Calculated properties

| Compound | Space group | System | Theory | Remark | Result |
|---|---|---|---|---|---|
| zinc-blende GaP | F-43m | Ti on Ga's site, charge +1, atom: Ga with 4 P at 2.35 to 2.39 Å, 3.9 Å from the defect | HSE06 ΔSCF on r²SCAN geometries | such values missed their lab check, which had only other elements; one k-point can split like atoms by about 0.3 eV | Ga 2p XPS chemical shift relative to the defect-free host 0.33 eV |
| Al₂O₃-on-GaN heterostructure with (0001) substrate orientation | - | Ga atom (bonded to 1 H at 1.65 Å and 3 N at 1.93 to 1.95 Å; bonded to the added H; 0.9 Å into the GaN from the interface at the Ga face (0001) of GaN) at an O vacancy with added H (charge +1; 0.7 Å into the amorphous Al2O3 from the interface at the Ga face (0001) of GaN) in a stack | HSE06 ΔSCF | atoms' shifts narrowly missed their lab check; one small model of the interface; the glass has partly ordered | Ga 2p core-level shift relative to the mean binding energy inside defect-free GaN 0.47 eV |
| amorphous ternary oxide containing gallium and zinc in a mole ratio of 5 to 1 | - | Ga atom (with a share of the trapped electrons; neighbours O at 1.86, 1.90 and 1.91 Å; nearest metal Ga at 2.61 Å; 3.68 Å from the defect) at interstitial H (charge -1; as a hydroxyl; nearest metals Ga at 2.4 Å, Ga at 2.6 Å, Zn at 2.7 Å, Ga at 3.0 Å and Ga at 3.2 Å) | r²SCAN ΔSCF | not checked against measurements; a learned potential made the glass; metals trap two of the electrons; includes a lasting rearrangement of the glass; without the cell's charged background, about 0.2 eV higher per unit of positive charge | Ga 2p chemical shift in binding energy, referenced to the average of all Ga sites in the defect-free film -0.41 eV |
| amorphous InGaZnO_x (In/Ga/Zn molar ratio 2/3/1) | - | metal with a share of the trapped electrons at interstitial H (charge -1; with two electrons trapped on metals) | r²SCAN ΔSCF | not checked against measurements; a learned potential made the glass; without the cell's charged background, about 0.2 eV higher per unit of positive charge; some sites may ionize in a larger cell; some sites aren't minima in HSE06; most sites include a lasting rearrangement of the glass; most sites are probably less stable than at charge +1 | average Ga 2p chemical shift at 20 gallium sites from the mean gallium binding energy in the defect-free film -0.53 eV; ΔEB(Ga 2p) relative to the Ga average in the defect-free film (minimum of 20 Ga sites) -0.96 eV; Ga 2p BE shift vs. the defect-free film's Ga mean (highest of 20 sites occupied by Ga) 0.11 eV |
| amorphous ternary oxide containing gallium and zinc in a mole ratio of 2 to 1 | - | Ga atom (with a share of the trapped electrons; neighbours O at 1.91, 1.93 and 1.94 Å; nearest metal Ga at 2.65 Å; 1.49 Å from the defect) at an O vacancy (charge 0; the missing O was bonded to 2 Ga and 1 Zn; nearest metals Ga at 1.4 Å, Ga at 1.5 Å, Zn at 2.1 Å, Zn at 3.1 Å and Ga at 3.1 Å) | r²SCAN ΔSCF | not checked against measurements; a learned potential made the glass | Ga 2p chemical shift in binding energy, referenced to the average of all Ga sites in the defect-free film -0.06 eV |
| amorphous InGaZnO_x (In/Ga/Zn molar ratio 1/1/4) | - | Ga atom (with a share of the trapped electrons; neighbours O at 1.81, 1.84 and 1.87 Å; nearest metal In at 2.65 Å; 2.96 Å from the defect) at interstitial H (charge -1; as a hydroxyl; nearest metals Zn at 2.5 Å, Zn at 2.7 Å, Zn at 2.8 Å, Zn at 2.8 Å and Ga at 3.0 Å) | r²SCAN ΔSCF | not checked against measurements; a learned potential made the glass; metals trap two of the electrons, and in HSE06 such forms are almost never as stable as charge +1; without the cell's charged background, about 0.2 eV higher per unit of positive charge | Ga 2p chemical shift in binding energy, referenced to the average of all Ga sites in the defect-free film 0.00 eV |
| polar-oriented GaN with SiO₂ overlayers | - | Ga atom (bonded to 2 N at 2.14 to 2.17 Å with an angle of 96°; 2.3 Å from the defect's centre; 0.2 Å into the GaN from the interface at the Ga face (0001) of GaN) at an N vacancy (charge -1; 1.3 Å into the GaN from the interface at the Ga face (0001) of GaN) in a stack | HSE06 ΔSCF | atoms' shifts narrowly missed their lab check; one small model of the interface; atoms move off their sites | ΔBE (Ga 2p, same atom, with defect minus without) -2.03 eV |
| amorphous In-Ga-Zn oxide (In:Ga:Zn = 1:4:1) | - | Ga atom (neighbours O at 1.84, 1.88, 1.94 and 1.94 Å; nearest metal Ga at 3.17 Å; 1.95 Å from the defect) at an O vacancy (charge +2; the missing O was bonded to 2 Ga and 2 Zn; nearest metals Ga at 2.0 Å, Zn at 2.4 Å, Ga at 2.8 Å, Zn at 2.9 Å and Zn at 3.3 Å) | r²SCAN ΔSCF | not checked against measurements; a learned potential made the glass; without the cell's charged background, about 0.2 eV higher per unit of positive charge | Ga 2p chemical shift in binding energy, referenced to the average of all Ga sites in the defect-free film 0.78 eV |
| sapphire (Al₂O₃) | - | (Cuᵢ + Ga_Al) complex, charge +1, atom: Ga with 6 O at 1.87 to 2.12 Å, part of the defect | r²SCAN ΔSCF | such values missed their lab check, which had only other elements | Ga 2p binding energy minus that of gallium substituting for aluminum in charge state 0 0.59 eV; initial-state contribution to the Ga 2p core-level shift relative to substitutional Ga on the Al site in charge state 0 0.63 eV; final-state contribution to the Ga 2p core-level shift relative to Ga on the Al site in charge state 0 -0.04 eV |
| monoclinic Ga₂O₃ | - | (Liᵢ + N_O) complex, charge 0, on the O site with 4 Ga at 1.87 to 2.07 Å, atom: Ga with 5 O at 1.89 to 2.20 Å, 1 N at 1.91 Å and 1 Li at 2.30 Å, 1.9 Å from the defect | HSE06 ΔSCF on r²SCAN geometries | such values missed their lab check, which had only other elements | Ga 2p BE shift referenced to the same crystallographic site in the pristine host -0.17 eV; ΔEB(Ga 2p) relative to the perfect-crystal Ga site average -0.21 eV |
| amorphous ternary oxide containing indium and gallium in a mole ratio of 2 to 1 | - | Ga atom (with a share of the trapped electrons; neighbours O at 1.96, 2.00, 2.02 and 2.02 Å; nearest metal In at 2.77 Å; 1.91 Å from the defect) at an O vacancy holding one H (charge -1; as H on metal; the missing O was bonded to 1 In and 2 Ga; nearest metals In at 1.7 Å, Ga at 1.9 Å, Ga at 2.4 Å, In at 3.2 Å and Ga at 3.4 Å) | LAK ΔSCF on r²SCAN geometries | not checked against measurements; a learned potential made the glass; it may ionize in a larger cell; metals trap two of the electrons, and in HSE06 such forms are almost never as stable as charge +1; without the cell's charged background, about 0.2 eV higher per unit of positive charge | Ga 2p chemical shift in binding energy, referenced to the average of all Ga sites in the defect-free film -0.85 eV |
| amorphous ternary oxide containing indium and gallium in a mole ratio of 1 to 2 | - | nearest metal to an H on metal at interstitial H (charge -1) | r²SCAN ΔSCF | not checked against measurements; a learned potential made the glass; without the cell's charged background, about 0.2 eV higher per unit of positive charge; some sites include a lasting rearrangement of the glass; most sites probably have a lower form | average Ga 2p chemical shift at 22 gallium sites from the mean gallium binding energy in the defect-free film -0.29 eV; ΔEB(Ga 2p) relative to the Ga average in the defect-free film (minimum of 22 Ga sites) -0.59 eV; Ga 2p BE shift vs. the defect-free film's Ga mean (highest of 22 sites occupied by Ga) 0.12 eV; relative Ga 2p binding energy (Ga mean in the defect-free film set to zero), mean across the 8 sites with 3 O + 1 H coordination -0.33 eV; relative Ga 2p binding energy (Ga mean in the defect-free film set to zero), mean across the 12 sites with 4 O + 1 H coordination -0.28 eV; average In 3d chemical shift at 10 indium sites from the mean indium binding energy in the defect-free film -0.10 eV |
| amorphous InGaZnO_x (In/Ga/Zn molar ratio 1/3/6) | - | Ga atom (neighbours O at 1.83, 1.85 and 1.85 Å; H at 1.58 Å; nearest metal Zn at 2.95 Å; 1.58 Å from the defect) at interstitial H (charge -1; as H on metal; nearest metals Ga at 1.6 Å, Ga at 2.0 Å, Ga at 2.9 Å, In at 3.0 Å and Zn at 3.3 Å) | r²SCAN ΔSCF | not checked against measurements; a learned potential made the glass; usually not the lowest form at this charge; without the cell's charged background, about 0.2 eV higher per unit of positive charge | Ga 2p chemical shift in binding energy, referenced to the average of all Ga sites in the defect-free film -0.40 eV |